| Compound | System | Method | Remark | Reaction energy of ligand uptake [eV] |
|---|---|---|---|---|
| fluorinated α-Al2O3(0001), with 10.2 F per nm² | reaction Al(THF)* + THF(g) → Al(THF)2* at a top Al atom (originally bonded to 3 F and 3 O), in a rebuilt form of the surface, 1.37 nm² cell | rev-vdW-DF2//r2SCAN+rVV10 | not checked against measurements; a state may be metastable; the surface has many rebuilt forms, and lower ones may exist | -0.33 |